Simulation summary

LaCl3(10-10), top La atom (originally bonded to 8 Cl) carrying 1 dmae (the surface has 1 Cl fewer; dmae = 2-dimethylaminoethoxide), surface unit cell of 1.96 nm² by r2SCAN+rVV10 => q_Bader(La) 2.17 e, overall QTAIM (Bader) charge of the ligands -0.61 e, displacement of the La atom toward the vacuum 0.22 angstrom, shortest bond distance from the La atom to the surface 2.91 angstrom, residual coordination number of the La atom to the surface 7